First-principles data

Calculations on Ca$_5$MgZn$_8$O$_2$N$_8$ (space group R-3m) with Meep, on r²SCAN with the gap of HSE06 yield a wire grid polarizer contrast ratio at 193 nm of 42.5 dB and a wire-grid transmission for the passed polarisation at 193 nm of 27 %. Calculations on DyTiO$_2$N (space group Pna2$_1$) (gap: HSE06, wavelength: 193, period: 100, width: 30, height: 150) with Meep, on r²SCAN with the gap of HSE06 yield a wire grid polarizer contrast ratio at 193 nm of 33.7 dB and a wire-grid transmission for the passed polarisation at 193 nm of 28 %.